First-principles data

Sr2Bi2O2Te3 (space group C2/m)
functional: r2SCAN
density: 6.49 g/cm³
energy above competing phases: -39 meV/atom
cohesive energy: 3.82 eV/atom